Calculated properties

SevenNet-0+D3(BJ) (machine-learned potential) predicts that a sheet of Hf2TiS4Se2 [C2/m] (2 layers) has a cleavage energy of 0.47 J/m². r2SCAN+D3(BJ) gives a nanosheet of uranyl fluoride [R3̄m] (layer count 2) a cleavage energy of 0.21 J/m². HSE06+D3 predicts that a nanosheet of LaTlI [P3̄m1] (layer count 2) has a cleavage energy of 0.15 J/m². rev-vdW-DF2 predicts that a nanosheet of W₂S₃Te [P2/m] (layer count 3) has a cleavage energy of 0.44 J/m². r2SCAN+D3(BJ) predicts that a nanosheet of InSeF [C2/m] (layer count 2) has a cleavage energy of 0.26 J/m². PET-OMat-S+D3(BJ) (machine-learned potential) gives a nanosheet of MgBi₂Te₄ [R3̄m] (layer count 2) a cleavage energy of 0.42 J/m². LDA gives a nanosheet of SnSSe [P6₃mc] (layer count 4) a cleavage energy of 0.22 J/m². PET-OMAD-S+D3(BJ) (machine-learned potential) predicts that a nanosheet of In₆TeS₂Se₃ [Cm] (layer count 2) has a cleavage energy of 0.48 J/m².